## Co1 Ir6 Ni1 (C2/m, monoclinic), neutral Ir monovacancy (next to 1 Co, 8 Ir and 3 Ni), 32-atom cell, from the pure elements
SevenNet-l3i5 (machine-learned potential) results
energy of formation: 1.69 eV

## CaMnCl6 (C2), sheet, 1 layer
DFT (LDA) results
valence band maximum below the vacuum level: 7.95 eV

## HfPd3Al2 (P-3m1), (10-10) surface, 11.5 Å film
DFT-r2SCAN results
near-Fermi-level density of states (DOS, window half-width ≈ 0.2 eV): 0.471 states/eV per atom

## Sn2Ge3Si7 (Cm), Al substituting for Ge (next to 2 Ge and 2 Si), 1 in 9
optB88-vdW results
calculated largest spacing between adjacent energy levels near the Fermi level: 0.372 eV
calculated gap between the highest occupied and lowest unoccupied levels: 0.000 eV

## Heusler Rh$_{2}$CuSn(110) slab (Fm-3m, cubic), 6.5 Å film
DFT-HSE06 results
remark: doubtful: it includes the strain energy of another functional's geometry
surface energy per unit area: 1.74 J m-2

## RbLi2F3 (Immm)
r²SCAN+SOC results
formation enthalpy: -3.06 eV per atom

## Pt1 Sb1 Sr1 (P-6m2, hexagonal), neutral H at an interstitial site, 24-atom cell, from the pure elements
MACE-MPA-0 (machine-learned potential) results
energy of formation: -0.19 eV

## MgZr2N3 (Pnma), (001) surface, 4.8 Å film
DFT-r2SCAN results
work function φ: 2.86 eV

## ordered Hg$_{0.4}$Zn$_{0.6}$Se$_{0.2}$Te$_{0.8}$ (R3m, rhombohedral)
DFT-HSE06 results
calculated bandgap energy: 0.51 eV

## In5Ga3TeSe7 (P3m1), neutral Se vacancy (site 7 of 7), 48-atom cell, from the pure elements
r²SCAN+D4 results
remark: doubtful: it includes the strain energy of another functional's geometry
energy of formation: 3.59 eV

## Ca1 Cu1 Ge2 Si1 Sr1 (Fmmm, orthorhombic), neutral Sr monovacancy, 24-atom cell, from the pure elements
DFT-r2SCAN results
energy of formation: 3.53 eV

## Mo3 Nb1 S3 Se5 (Cm, monoclinic), neutral Se monovacancy (site 5 of 5), 24-atom cell, from the pure elements
r²SCAN+rVV10 results
energy of formation: 3.17 eV

## Ta4MoCr (P4/mmm)
DFT-PBEsol results
near-Fermi-level density of states (DOS, window half-width ≈ 0.4 eV): 1.021 states/eV per atom

## Ag1 Bi2 Pt1 (P-3m1, trigonal)
DFT (LDA) results
remark: doubtful: it includes the strain energy of another functional's geometry
formation enthalpy: -0.13 eV per atom

## SnSi2N4 (Pm), Ga substituting for Si (site 3 of 4), 1 in 8
DFT-HSE06 results
calculated largest spacing between adjacent energy levels near the Fermi level: 2.758 eV
calculated gap between the highest occupied and lowest unoccupied levels: 0.000 eV
total magnetization of the cell: 1 μ_B
maximum atom-resolved spin moment: 0.209 μ_B

## Au1 Hf1 Ta1(100) slab (P4/nmm, tetragonal), 8.6 Å film
r²SCAN+SOC results
calculated bandgap energy: 0.00 eV

## alpha-copper(II) orthovanadate (P-1, triclinic), C incorporated on the O sublattice (site 2 of 4), 1 in 16
DFT-HSE06 results
remark: doubtful: it includes the strain energy of another functional's geometry
substitution energy E$_{sub}$: 5.08 eV

## C1 I2 Y2 (R-3m, rhombohedral), 2D form, 1 layer
rSCAN results
remark: doubtful: it includes the strain energy of another functional's geometry
formation enthalpy: -1.30 eV per atom

## Zn8SeTe7 (Cm)
DFT-r2SCAN results
cell length a: 14.07 Å
b lattice parameter: 8.547 Å
unit-cell edge length c: 10.21 Å

## As1 Mg1 P1 Sn1(010) slab (Cc, monoclinic), 12.7 Å film
DFT-r2SCAN results
E$_{vac}$ − E$_{CBM}$: 4.29 eV

## Ag2 Al1 Ti1(110) slab (P4/mmm, tetragonal), 4.2 Å film
MACE-MPA-0 (machine-learned potential) results
surface energy per unit area: 1.10 J m-2

## C6 Ta1 V5(010) slab (C2/m, monoclinic), 8.9 Å film
DFT-PBEsol results
near-Fermi-level density of states (DOS, window half-width ≈ 0.2 eV): 0.509 states/eV per atom

## InAl4PSb4 (I-4)
PET-OMAD-S (machine-learned potential) results
remark: without LO-TO splitting
maximum zone-center phonon frequency (no LO-TO splitting): 383 cm⁻¹

## Al1 N6 Sc5 (P-3m1, trigonal), Hf incorporated on the Sc sublattice (site 3 of 3), 1 in 20
DFT-r2SCAN results
cell length a: 3.134 Å
unit-cell edge length c: 15.32 Å
average distance from the dopant site to its 6 nearest neighbors: 2.206 Å
atomic volume change ΔΩ/Ω$_{0}$: 0.001 %